With r²SCAN+rVV10 with HSE06 band edges, we obtain for I4/mmm OsAl2(110) on Pnma Sb2Se3(100) a barrier height for holes going from OsAl2 to Sb2Se3 of 0.19 eV and a barrier height for electrons going from Sb2Se3 to OsAl2 of -0.12 eV.

Calculations on the crystalline Ti3W–amorphous HfO2 interface, with 4.5 O/nm² at the interface with r2SCAN (remark: a learned potential made the glass) yield a work function Φ of the detached electrode of 4.216 eV and a work of adhesion Wad for rigid separation of 3.224 J/m^2.

With HSE06+SOC, we obtain for the AlxGa1−xAs (x = 0.375)–Ge heterointerface, pseudomorphic on Ge(110) (remark: this method failed a lab check: barrier for electrons) a barrier height for electrons going from Al0.375Ga0.625As to Ge of -0.258 eV.

Calculations on the β-Al0.75In0.5Ga0.75O3–β-(AlxGa1−x)2O3 (x = 0.375) heterointerface, pseudomorphic on β-Ga2O3(010) with a dielectric-dependent hybrid+SOC yield a barrier height for electrons going from β-Al0.75In0.5Ga0.75O3 to β-Al0.75Ga1.25O3 of 0.791 eV, a computed energy gap of β-Al0.75In0.5Ga0.75O3 of 4.960 eV and a computed energy gap of β-Al0.75Ga1.25O3 of 5.781 eV.

Calculations on Ca4As2O(001) contacted by Ta2Se3(10-1) with r²SCAN+rVV10 with HSE06 band edges (remark: this method failed a lab check: a barrier's change between two metals on one substrate) yield a ΦBn of 1.48 eV and a ΦBp of 0.38 eV.

Calculations on NbIr3(111) covered by LuMg(111) with r²SCAN+rVV10 yield a work per unit area to separate the interface into two free surfaces of 4.16 J/m^2, a shortest interatomic distance across the interface of 2.67 Å and a contact potential difference Φ(LuMg) − Φ(NbIr3) of -2.24 eV.

Calculations on the YAu/diamond(110) interface with r²SCAN with HSE06 band edges (remark: this method failed its lab check) yield a ΦBn of 4.16 eV and a ΦBp of 1.13 eV.

Calculations on amorphous Hf0.9Y0.1O1.67N0.19 on 4H-SiC with r²SCAN with hybrid band edges (remark: a learned potential made the glass; this method failed a lab check: barrier for electrons) yield a conduction band offset (Hf0.9Y0.1O1.67N0.19 relative to 4H-SiC) of 0.719 eV.

Calculations on the Mo2C/c-BN(110) interface with r2SCAN yield an areal energy density of the interface of 4.10 J/m^2.

With r²SCAN+rVV10, we obtain for R-3 ZnPdF6(01-12) on Fm-3m K2Se(111) a work per unit area to separate the interface into two free surfaces of 2.83 J/m^2, a shortest interatomic distance across the interface of 2.46 Å and an interfacial dipole of 6.13 eV.

With r²SCAN+rVV10 with HSE06 band edges, we obtain for KLaO2(10-14) on top of CdZnTe2(100) [zincblende (110)] a barrier height for holes going from KLaO2 to CdZnTe2 of -0.95 eV and a barrier height for electrons going from CdZnTe2 to KLaO2 of 2.65 eV.

Calculations on the KNbO3–LaxBi1−xScO3 (x = 0.5) heterointerface, pseudomorphic on PrScO3(001) with a dielectric-dependent hybrid+SOC (remark: this method failed a lab check: barrier for electrons) yield a barrier height for electrons going from KNbO3 to La0.5Bi0.5ScO3 of 1.656 eV.

Calculations on TiS2(0001) covered by YN(100) with r²SCAN+rVV10 yield a work per unit area to separate the interface into two free surfaces of 0.83 J/m^2, a shortest interatomic distance across the interface of 2.95 Å and an interfacial dipole of -2.39 eV.

With r2SCAN, we obtain for the Si/amorphous Tm0.7Al0.3O0.91N0.39 interface (remark: a learned potential made the glass; this method failed its lab check) an insulator density of 7.761 g/cc and a gate dielectric optical permittivity ε_opt of 4.187.

Calculations on R-3c Ga2O3(0001) on Fm-3m PbS(111) with r²SCAN+rVV10 with HSE06 band edges yield a barrier height for holes going from Ga2O3 to PbS of -3.54 eV.

Calculations on the GaN/amorphous Y0.8Ga0.2O1.5 interface with r²SCAN with hybrid band edges (remark: a learned potential made the glass; this method failed a lab check: barrier for electrons) yield a conduction band offset (Y0.8Ga0.2O1.5 relative to GaN) of 1.218 eV.

Calculations on Sb in place of Si at the interface of HfSi2(010) on Si(001) (1.69×10¹⁴ per cm²) with r2SCAN (remark: the contact is strongly strained; an idealized interface; this method failed its lab check) yield a ΔE vs. main interface site (Si site, Si interior) of 0.69 eV, an E(Si site, 7th Si atomic layer) − E(main interface site) of 0.68 eV, an energy difference ΔE (substitutional site in the 3rd Si atomic plane minus main interfacial site) of 0.45 eV, an energy at the substitutional site in the second Si atomic layer relative to the main interface site of 0.45 eV, a substitutional impurity energy in the first atomic plane of silicon, referenced to the principal interfacial site of 0.69 eV and a site energy when replacing silicon in the second atomic layer of HfSi2, with the main interface site taken as zero of 0.00 eV.

With r²SCAN+rVV10 with HSE06 band edges, we obtain for the 1L MoSe2/Fe(110) interface (remark: this method failed a lab check: a barrier's change between two contacts, against spectra) a ΦBn of 0.776 eV and a ΦBp of 1.029 eV.

With dielectric-dependent PBE0, we obtain for amorphous SiO2 on 4H-SiC (remark: a learned potential made the glass) a computed electronic band gap of the insulating layer of 9.830 eV.

With r²SCAN with HSE06 band edges, we obtain for Sr3Cd on amorphous Al2O3 (remark: a learned potential made the glass; doubtful) a ΦBp of 5.155 eV.

Calculations on the β-Al0.5In0.25Ga1.25O3–β-(AlxGa1−x)2O3 (x = 0.25) heterointerface, pseudomorphic on β-Al0.5In0.25Ga1.25O3(−201) with a dielectric-dependent hybrid+SOC yield a barrier height for electrons going from β-Al0.5In0.25Ga1.25O3 to β-Al0.5Ga1.5O3 of 0.030 eV, a computed energy gap of β-Al0.5In0.25Ga1.25O3 of 5.127 eV and a computed energy gap of β-Al0.5Ga1.5O3 of 5.304 eV.

Calculations on Rh(100) covered by SrHfO3(010) with r²SCAN+rVV10 (remark: an idealized interface; this method failed its lab check) yield an inverse interfacial capacitance density including ionic relaxation of 0.3 m²/F and a relaxed-ion equivalent oxide thickness change ΔEOT of 0.1 Å.

Calculations on the 4H-SiC/amorphous Si0.7Sr0.3O1.7 interface with dielectric-dependent PBE0 (remark: a learned potential made the glass) yield a computed electronic band gap of the insulating layer of 7.923 eV.

With r²SCAN+rVV10 with HSE06 band edges, we obtain for the 2D heterostructure MoSTe/PdSe2 a barrier height for electrons going from PdSe2 to MoSTe of 0.349 eV.